Calculations on Si–Si bond oxidation by H2O2 in the presence of NH3 in water (Si(SiH3)3-SiH3 cluster model of Si) (3 extra explicit H2O, preassociated etchant at 1 mol/L, multistep oxidation) with PBE0-D3(BJ)/SMD//B3LYP-D4 (remark: this method missed its lab check) yield a free energy of activation ΔG_act (25 °C, max. rise from reactants or any prior minimum) of 68.6 kJ/mol and a log10 k (Eyring, per bond, k in s⁻¹, 25 °C, 1 M preassociated etchant) of 0.8.

With r2SCAN+rVV10, we obtain for initially bare Ag(111), after adsorbing 1.2 Br per nm² (0.86 nm² cell) (remark: this method missed its lab check on level shifts) a work function of 4.83 eV and a ΔΦ relative to the unmodified surface of 0.32 eV.

Calculations on the fourth transition state in the aqueous cleavage of the Si-O bond of Si(OSiH3)3-OH (a cluster model of SiO2) by water (helped by H2PO4⁻) (3 further explicit waters, etchant at 1 mol/L, associative path; at this point: Si-O breaks) with ωB97M-V/SMD//B3LYP-D4 yield a WBI(Si–O_leaving) of 0.19, an IAO-derived charge of the silicon center of 1.90 e and an IAO-derived partial atomic charge on the O being displaced of -0.74 e.

Calculations on gaseous Mo(CO)5(SMe2) (name: pentacarbonyl(dimethyl sulfide)molybdenum) with G0W0@ωB97X-D3(BJ)//ωB97X-D3(BJ) (remark: not checked against measurements) yield an electron binding energy of occupied level 1, numbered downward from the highest with degenerate levels taken together of 7.5 eV, an electron binding energy of occupied level 2, numbered downward from the highest with degenerate levels taken together of 7.9 eV, an electron binding energy of occupied level 3, numbered downward from the highest with degenerate levels taken together of 10.2 eV, an electron binding energy of occupied level 4, numbered downward from the highest with degenerate levels taken together of 12.4 eV, an electron binding energy of occupied level 5, numbered downward from the highest with degenerate levels taken together of 13.4 eV and an electron binding energy of occupied level 6, numbered downward from the highest with degenerate levels taken together of 13.6 eV.

Calculations on an O atom (bonded to 2 In and 1 Ga; 3.01 Å from the defect) at an O vacancy with one H 3.5 Å away (charge -1; as H on metal; the missing O was bonded to 1 Ga and 3 Zn; the metals nearest to the vacant site are Zn at 1.5 Å, Ga at 1.7 Å, Zn at 2.0 Å, In at 3.3 Å and Ga at 3.5 Å) in amorphous In-Ga-Zn oxide (In:Ga:Zn = 3:2:1) with LAK on r2SCAN geometries (remark: such values missed their lab check; a learned potential made the glass; metals trap two of the electrons, and in HSE06 such forms are almost never as stable as charge +1) yield a ¹⁷O quadrupole coupling C_Q (eQV_zz/h) of 4.73 MHz.

Calculations on CH2CHNCH2(a) → CH2CHNCH(a) + H(a) on the Al-terminated (100) face of NiAl with r2SCAN+rVV10//rev-vdW-DF2 (remark: not checked against measurements) yield a reaction energy at infinite separation of the adsorbed species of 0.39 eV.

Calculations on Ge substituting for Al at the Σ5 (310)[001] symmetric tilt grain boundary in CsCl-type RhAl (substituting for Al 1.9 Å from the boundary plane, one solute atom per 0.84 nm²) with DFT (r2SCAN) (remark: not checked against measurements) yield an E_seg relative to a substitutional site in bulk RhAl (negative if bound) of -0.68 eV.

With HSE06 ΔSCF on r2SCAN geometries, we obtain for a Ga atom (with a share of the trapped electrons; neighbours O at 1.88, 1.97 and 1.99 Å; nearest metal Ga at 2.63 Å; 1.53 Å from the defect) at an O vacancy (charge 0; the missing O was bonded to 3 Ga; nearest metals Ga at 1.5 Å, Ga at 1.7 Å, Ga at 1.9 Å, Ga at 3.6 Å and Ga at 3.6 Å) in indium gallium oxide (amorphous, 1 In per 5 Ga) (remark: not checked against measurements; a learned potential made the glass) a gallium 2p core-level binding energy minus its mean value in the film without defects of -0.41 eV.

Calculations on Ta_Si at the 60° perfect dislocation in Si [Fd-3m, No. 227] (Burgers vector 1/2⟨110⟩, line along ⟨110⟩, glide plane (111), core structure: glide set, with a 5/7 ring and its core atoms paired along the line, one defect per 15.4 Å of line) with DFT (r2SCAN) yield a nearest-neighbor distance of Ta in bulk, q = 0 of 2.50 Å, a Löwdin atomic charge on Ta in the bulk (q = 0) of 0.65 e, a Hirshfeld magnetic moment of Ta in the bulk in charge state 0 of 0.65 Bohr magnetons and a relaxation volume in the bulk, charge state 0 of 9.9 Å3.

Calculations on Li(Al) in AlInP2 [P-4m2, No. 115] with hybrid DFT (HSE06) (remark: this charge state isn't settled) yield a nearest-neighbour distance d_NN of Li (neighbour: P), charge +2 of 2.58 Å, an off-centre displacement of the Li atom at charge +2 of 2.66 Å, a nearest-neighbour distance d_NN of Li (neighbour: P), charge -1 of 2.40 Å, an off-centre displacement of the Li atom at charge -1 of 0.03 Å, a nearest-neighbour distance d_NN of Li (neighbour: P), charge -2 of 2.42 Å and an off-centre displacement of the Li atom at charge -2 of 0.01 Å.

With hybrid DFT (HSE06), we obtain for La on Hf's site next to Mg on Hf's site in HfZrO4 [Pc] (polar orthorhombic phase, Hf and Zr in alternate (001) planes, charge 0, spin 1/2, about C1 symmetry) (remark: a lower, rearranged state exists) a total hafnium spin population of -0.01 electrons, a total lanthanum spin population of 0.00 electrons, a total magnesium spin population of 0.00 electrons, a total oxygen spin population of 1.03 electrons and a total zirconium spin population of -0.02 electrons.

Calculations on an In atom (bonded to 5 O; 3.86 Å from the defect) at an O vacancy with one H 2.6 Å away (charge -1; as H on metal; the missing O was bonded to 2 In and 1 Zn; the metals nearest to the vacant site are Zn at 1.7 Å, In at 1.7 Å, In at 1.9 Å, In at 3.2 Å and Zn at 3.7 Å) in indium zinc oxide (amorphous, 1 In per 2 Zn) with DFT (r2SCAN) (remark: such values missed their lab check, which had only other elements; a learned potential made the glass; metals trap two of the electrons, and in HSE06 such forms are almost never as stable as charge +1) yield a ¹¹⁵In quadrupolar coupling constant C_Q of 189 MHz and an asymmetry η_Q of the quadrupole coupling tensor of 0.43.